DFT results

Ru2IrAg (Pmmm) was studied in r²SCAN, where its lattice parameter along the a axis equals 2.694 angstrom, its cell length b equals 3.874 angstrom, its c equals 5.597 angstrom, its mass per unit volume equals 14.28 g/cc and its average nearest-neighbor distance ⟨dNN⟩ equals 2.618 angstrom.

Sn3AuN (Pm-3m) was studied in GGA-PBEsol, where its longitudinal acoustic velocity (polycrystalline average) equals 3.028 km s⁻¹, its polycrystalline shear wave velocity equals 1.087 km s⁻¹ and its elastic-constant Debye temperature TD equals 132.1 K.

Al₃AuCa₃Ge₂ (P-62m) was studied in PET-OMat-S (machine-learned potential), where its cell volume per atom equals 21.1 Å³/atom.

Within HSE, PdPt₂Co (P4/mmm) is found to have a bulk modulus K of 203 GPa.

Within TM, Mo8SiGe3 (P422) is found to have a ΔEf of -0.16 eV per atom.

Within Hartree-Fock, CdAg₂SiTe₄ (I-42m) is found to have a theoretical minimum direct energy gap of 6.596 eV.

Within LDA, NiNb₅ (P4/mmm) is found to have an average DOS within approximately ±0.2 eV of the Fermi level of 1.147 states/eV per atom.

Within PET-OMat-S (machine-learned potential), Ni₃RuLu₂ (R-3m) is found to have a lowest zone-centre optic mode frequency (negative when imaginary) of 89.75 cm^-1.